Computed values

tetragonal BaCa$_3$S$_4$ (P4/mmm, #123) | SevenNet-l3i5 (machine-learned potential) | frequency of the lowest Γ-point optical mode (negative values denote imaginary frequencies): 55.92 cm-1
ZrNb2Ti3Ge2Si (Amm2) | PET-OMat-S (machine-learned potential) | cell volume per atom: 17 A^3/atom
rhombohedral Ta$_3$Fe$_5$ (R32, #155) | r²SCAN | electronic DOS in a window of about ±0.2 eV centered on the Fermi energy: 0.784 states/eV per atom | spin polarization near E$_F$: -7.21 % | largest on-site spin moment: 2.340 Bohr magnetons
tetragonal Rb$_3$MnO$_4$ (I$\bar{4}$2m, #121), at 0.5 GPa | DD-r2SCANH | largest on-site spin moment: 1.972 Bohr magnetons
Tl3WO3F3 (R3) | r²SCAN (remark: doubtful: it relaxed to a cell whose proportions differ from the given one's by over 8%) | cell volume per atom: 18 A^3/atom
FePd2Se2 (Ibam), -0.8% uniaxial strain along [010] | HSE | net magnetization: 0.5 μB per atom
hexagonal Mg$_6$MnAs$_2$ (P$\bar{6}$2m, #189), -0.75% uniaxial strain along [0001] | TPSS | electronic DOS in a window of about ±0.2 eV centered on the Fermi energy: 0.545 states/eV per atom | spin polarization near E$_F$: -57.65 % | largest on-site spin moment: 3.571 Bohr magnetons
Mg2SnZnO4 (P2/m), at 16 GPa | PET-OMAD-S (machine-learned potential) | cell volume per atom: 10 A^3/atom
tetragonal Ir$_8$Ge (I4/mmm, #139), +3% biaxial strain in the (110) plane | r²SCAN | cell volume per atom: 15 A^3/atom
rhombohedral Ga$_6$Al$_2$N$_5$Sb$_3$ (R3m, #160) | GGA-PBEsol | heat of formation: -0.3 eV per atom
rhombohedral CdH$_{12}$TeO$_9$ (R3, #146) | DFT-LDA (remark: doubtful) | hole eff. mass (directional harmonic avg.): 4.811 m_0
tetragonal Pd$_4$NiAgIn$_6$ (I4/mmm, #139) | r2SCAN+rVV10 | cell volume per atom: 17 A^3/atom